Computed values

AlH(CH3CH(CH3)O) adsorbed on Al-terminated Al3Ti(110)
functional: rev-vdW-DF2
net atoms-in-molecules (AIM) charge of the adsorbate: -0.53 e
work function change upon adsorption at one adsorbate per 1.4 nm²: -0.32 eV
harmonic ν_max of the adsorbate: 3019 cm^-1

TMA on the clean ZrN(100) surface, coverage 0.73 per nm², intact
functional: r2SCAN+rVV10
net QTAIM charge of the adsorbate: -0.03 e
ΔΦ: 0.16 eV

HF adsorbed on bare W(110), coverage 0.88 per nm², intact
functional: r2SCAN+rVV10
remark: at best metastable, as a reacted form is lower in r2SCAN+rVV10
net QTAIM charge of the adsorbate: -0.09 e
ΔΦ: -0.08 eV

Hf(NEt2)4 adsorbed on bare β-Mo2N(001), coverage 0.69 per nm², intact
functional: r2SCAN+rVV10
remark: the surface is metastable, as it has a lower form
net QTAIM charge of the adsorbate: -0.32 e
ΔΦ: -1.19 eV

SiMe3(NEt2) adsorbed on amorphous SiO2 with 4.1 OH per nm², coverage 0.69 per nm², intact
functional: r2SCAN+rVV10
remark: one small patch, and a learned potential made the glass; the surface is metastable, as it has a lower form; at best metastable, as a reacted form is lower in r2SCAN+rVV10
net QTAIM charge of the adsorbate: 0.13 e
ΔE_vac on adsorption: -0.64 eV

MoO2Cl2 on O-terminated TiN(111), with 1 ML O in the next-layer N sites and 1/3 of the O atoms capped by H, coverage 1.08 per nm², intact
functional: r2SCAN+rVV10
remark: an idealized termination
net QTAIM charge of the adsorbate: -0.54 e
ΔΦ: 1.96 eV
magnitude of the net Hirshfeld spin moment on the adsorbate: 0.70 μB

CH3N(CH)CH2 on Al-terminated RuAl(100)
functional: rev-vdW-DF2
net atoms-in-molecules (AIM) charge of the adsorbate: -2.06 e
work function change upon adsorption at one adsorbate per 1.07 nm²: -0.06 eV
harmonic ν_max of the adsorbate: 3010 cm^-1

PH3 adsorbed on chlorinated monoclinic HfO2(-111), with 2.3 terminal Cl and 6.9 bridging Cl per nm², coverage 0.76 per nm², intact
functional: r2SCAN+rVV10
net QTAIM charge of the adsorbate: 0.02 e
ΔE_vac on adsorption: -0.19 eV

acac adsorbed on Al-terminated θ-CuAl2(001) precovered with 10.9 O per nm², 1.83 nm² cell, acac: acetylacetonate
functional: rev-vdW-DF2
remark: the surface itself rearranges; the layer rearranges into a higher form than its reference, and a lower one may exist; an adsorbed state may be short-lived; the layer has a lower arrangement that the search missed
net atoms-in-molecules (AIM) charge of the adsorbate: -2.48 e
Δφ on adsorption: -0.45 eV
harmonic ν_max of the adsorbate: 3044 cm^-1

SiOC(CH3)(CHC(CH3)(O)) adsorbed on Rh(111)
functional: rev-vdW-DF2
net atoms-in-molecules (AIM) charge of the adsorbate: 0.42 e
work function change upon adsorption at one adsorbate per 1.01 nm²: -0.66 eV
harmonic ν_max of the adsorbate: 3056 cm^-1

H2 adsorbed on (112)-oriented, Si-terminated tetragonal MoSi2 after prior adsorption of 14.5 O atoms/nm², 1.24 nm² cell
functional: rev-vdW-DF2
remark: the surface itself rearranges; the layer has a lower arrangement that the search missed; may include a further rebuilding of the surface
net atoms-in-molecules (AIM) charge of the adsorbate: 0.00 e
Δφ on adsorption: -0.04 eV
harmonic ν_max of the adsorbate: 4255 cm^-1

PH3 on Si(110) whose top Si atoms each carry one H, coverage 0.80 per nm², intact
functional: r2SCAN+rVV10
net QTAIM charge of the adsorbate: 0.00 e
ΔE_vac on adsorption: -0.13 eV

Ru(cymene)(tmm) adsorbed on Ru(0001) precovered with 10.1 H per nm², 1.59 nm² cell, cymene: p-cymene, tmm: trimethylenemethane
functional: rev-vdW-DF2
remark: the search may have missed a lower arrangement of the layer
net atoms-in-molecules (AIM) charge of the adsorbate: 0.04 e
Δφ on adsorption: -1.17 eV
harmonic ν_max of the adsorbate: 3125 cm^-1

Pt(MeCp)Me3 adsorbed on bare Mo(110), coverage 0.89 per nm², intact
functional: r2SCAN+rVV10
remark: partly dissociated, with a bond stretched by over 18%
net QTAIM charge of the adsorbate: -1.73 e
ΔΦ: -0.82 eV

adsorbed SiBr2CH3 on the silicon-terminated (210) surface of HfSi (indexed with b < c < a)
functional: rev-vdW-DF2
net atoms-in-molecules (AIM) charge of the adsorbate: -0.71 e
work function change upon adsorption at one adsorbate per 1.07 nm²: 0.01 eV
harmonic ν_max of the adsorbate: 3036 cm^-1

HCl on clean β-Si3N4(10-10), coverage 0.76 per nm², intact
functional: r2SCAN+rVV10
remark: at best metastable, as a reacted form is lower in r2SCAN+rVV10
net QTAIM charge of the adsorbate: 0.06 e
ΔE_vac on adsorption: -0.62 eV

Hf(NEtMe)4 adsorbed on bare C54-TiSi2(001), coverage 0.64 per nm², intact
functional: r2SCAN+rVV10
remark: the thin slab distorts; the surface is metastable, as it has a lower form
net QTAIM charge of the adsorbate: -0.28 e
ΔΦ: -0.80 eV

Co(tmeda)Cl adsorbed on Co/Si-terminated CoSi(100) precovered with 16.6 Si per nm², 1.56 nm² cell, tmeda: tetramethylethylenediamine
functional: rev-vdW-DF2
remark: an adsorbed state may be short-lived
net atoms-in-molecules (AIM) charge of the adsorbate: -0.55 e
Δφ on adsorption: -1.12 eV
harmonic ν_max of the adsorbate: 3058 cm^-1

CCC on Si-terminated TaSi2(10-12)
functional: rev-vdW-DF2
remark: the surface itself rearranges
net atoms-in-molecules (AIM) charge of the adsorbate: -2.58 e
work function change upon adsorption at one adsorbate per 1.53 nm²: -0.09 eV
harmonic ν_max of the adsorbate: 1584 cm^-1

CoCp(CO)2 adsorbed on hydroxylated monoclinic ZrO2(-111), with 4.5 bridging OH per nm², coverage 0.75 per nm², intact
functional: r2SCAN+rVV10
net QTAIM charge of the adsorbate: -0.01 e
ΔE_vac on adsorption: -0.67 eV

CHCHO/Pt(111)
functional: rev-vdW-DF2
net atoms-in-molecules (AIM) charge of the adsorbate: -0.23 e
work function change upon adsorption at one adsorbate per 1.29 nm²: -0.52 eV
harmonic ν_max of the adsorbate: 2995 cm^-1

CH3CH(CH3)NCHCHNC(CH)CH3(ads) on NiAl(110) with Al/Ni termination
functional: rev-vdW-DF2
net atoms-in-molecules (AIM) charge of the adsorbate: -1.96 e
work function change upon adsorption at one adsorbate per 1.64 nm²: -0.75 eV
harmonic ν_max of the adsorbate: 3035 cm^-1

SiH3/NiSi(111) (Ni/Si termination, acac precoverage 1.9 × 10¹⁴ cm⁻²), 1.54 nm² cell, acac: acetylacetonate
functional: rev-vdW-DF2
net atoms-in-molecules (AIM) charge of the adsorbate: -0.04 e
Δφ on adsorption: 0.04 eV
harmonic ν_max of the adsorbate: 2135 cm^-1

Al(CH3CH(CH2)CH3)3Cl adsorbed on Al/Rh-terminated RhAl(110)
functional: rev-vdW-DF2
net atoms-in-molecules (AIM) charge of the adsorbate: -0.60 e
work function change upon adsorption at one adsorbate per 1.77 nm²: -0.35 eV
harmonic ν_max of the adsorbate: 3009 cm^-1

MoO2Cl2 adsorbed on bare InP(110), coverage 0.68 per nm², intact
functional: r2SCAN+rVV10
net QTAIM charge of the adsorbate: -0.54 e
ΔE_vac on adsorption: 0.43 eV

atomic H adsorbed on Ge(100)-(2×1), with one OH and one H on each dimer, and every OH on the same side of the row, coverage 0.78 per nm²
functional: r2SCAN+rVV10
remark: at best metastable, as a reacted form is lower in r2SCAN+rVV10; a bond of the surface opens
net QTAIM charge of the adsorbate: -0.32 e
ΔE_vac on adsorption: -0.09 eV
magnitude of the net Hirshfeld spin moment on the adsorbate: 0.02 μB

atomic F on Si-precovered Ir(111) (16.5 Si/nm²), 1.03 nm² cell
functional: rev-vdW-DF2
remark: the layer has a lower arrangement that the search missed; the layer is metastable
net atoms-in-molecules (AIM) charge of the adsorbate: -0.86 e
Δφ on adsorption: 0.26 eV
harmonic ν_max of the adsorbate: 633 cm^-1

methanol/Ni(111) adsorption system with a clean substrate surface, coverage 1.20 per nm², intact
functional: r2SCAN+rVV10
net QTAIM charge of the adsorbate: 0.02 e
ΔΦ: -0.93 eV
magnitude of the net Hirshfeld spin moment on the adsorbate: 0.02 μB

Co(acac) adsorbed on Si-terminated CoSi2(111), acac: acetylacetonate
functional: rev-vdW-DF2
net atoms-in-molecules (AIM) charge of the adsorbate: -0.86 e
work function change upon adsorption at one adsorbate per 1.12 nm²: -0.65 eV
harmonic ν_max of the adsorbate: 3081 cm^-1

SiIOC(CH3)(CHC(CH3)(O)) adsorbed on Si-terminated NiSi2(111)
functional: rev-vdW-DF2
net atoms-in-molecules (AIM) charge of the adsorbate: -1.19 e
work function change upon adsorption at one adsorbate per 1.15 nm²: -0.09 eV
harmonic ν_max of the adsorbate: 3062 cm^-1

Sc(CH3NCH2)(N(CH3)2)2 adsorbed on Sc/Si-terminated ScSi(010) (axes c < a < b)
functional: rev-vdW-DF2
remark: the program warned about an electronic state
net atoms-in-molecules (AIM) charge of the adsorbate: -1.11 e
work function change upon adsorption at one adsorbate per 1.6 nm²: -0.08 eV
harmonic ν_max of the adsorbate: 3017 cm^-1

cyclic CH2CH2CHCHCH adsorbed on Al-terminated Al3Ta(110)
functional: rev-vdW-DF2
net atoms-in-molecules (AIM) charge of the adsorbate: -0.83 e
work function change upon adsorption at one adsorbate per 1.4 nm²: -0.17 eV
harmonic ν_max of the adsorbate: 3064 cm^-1